DFT results

Pd2Si (space group P-62m), dissolved Os, rich limits set by the pure elements or spontaneous vacancies, ignoring other compounds by optB86b-vdW on r2SCAN geometries (remark: the same calculation in r2SCAN missed its lab check) => equilibrium activation energy of diffusion by Pd vacancies, from its most stable site (Pd-rich) 2.94 eV, equilibrium activation energy of diffusion by Pd vacancies, from its most stable site (Si-rich) 1.93 eV